Calculated properties

Mg2Zn2S2TeSe (Pm, no. 6) was studied in PET-OMat-S (machine-learned potential) (remark: without LO-TO splitting), where its top zone-centre optical mode equals 350 cm^-1.
WGaCl6 (F-43m, no. 216) was studied in DFT-HSE06, where its calculated E_gap equals 0.0 eV.
Within DFT-PBEsol, Mn2CoPb (F-43m) is found to have a frequency of the lowest Γ-point optical mode (negative values denote imaginary frequencies) of 150.4 cm^-1.
Within r²SCAN+rVV10, HfPtVS6 (P312, no. 149) (at the lattice parameters of HfZrVS6) is found to have an electronic density of states near the Fermi level (within about 0.2 eV) of 0.284 states/eV per atom, a spin polarization ratio near the Fermi energy of 97.03 % and a max. atomic spin moment ms of 1.266 μ_B.
Sn2SeTe (Pmn21, no. 31) was studied in MGGAC, where its calculated minimum direct energy gap equals 1.239 eV.
BaMgPb (P4/nmm, no. 129) was studied in N12, where its stiffness matrix element C33 equals 39.39 GPa, its stiffness matrix element C44 equals 12.03 GPa, its Poisson's ratio from the Hill-averaged bulk and shear moduli equals 0.240, its polycrystalline longitudinal sound velocity equals 2.882 km s⁻¹, its polycrystalline transverse sound velocity equals 1.686 km s⁻¹ and its elastic-constant Debye temperature TD equals 171.9 K.
Ga5N4Sb (R3m) was studied in SOGGA11, where its mean atomic volume equals 14 Å³ per atom.
Within DFT-PBEsol, CaLaFe4Ge4 (P4/mmm) (on the lattice of CaLaRu4Ge4) is found to have an electronic density of states near the Fermi level (within about 0.2 eV) of 0.714 states/eV per atom.
AsSb (P21/m) was studied in r²SCAN+D3(BJ), where its electronic density of states near the Fermi level (within about 0.2 eV) equals 0.158 states/eV per atom, its mean magnitude of the group velocity on the Fermi surface equals 5.759 10⁵ m/s and its relative energy vs. the C2/m polymorph equals 76.08 meV/atom.
Within rev-vdW-DF2+SOC, AgNi2VS4 (P-42m, no. 111) (under biaxial strain of +2% in the (001) plane) is found to have a total magnetic moment per atom of 0.2 μ_B/atom.
Within DFT-r2SCAN, Pb2CSn (Ama2) (+1.5% biaxial strain in the (001) plane) is found to have a maximum first-shell Sn–neighbour separation r_max of 2.144 Å and a perpendicular strain ε⊥ along the (001) normal of -0.461 %.
FeNi2Te4 (C2/m, no. 12) was studied in DFT-PBEsol, where its ρ_calc equals 8.454 g/cm^3, its average nearest-neighbor distance equals 2.549 Å, its unit-cell edge length a equals 12.25 Å, its b-axis lattice constant equals 3.870 Å, its c-axis length equals 6.593 Å and its cell angle beta (conventional cell) equals 120.7 deg.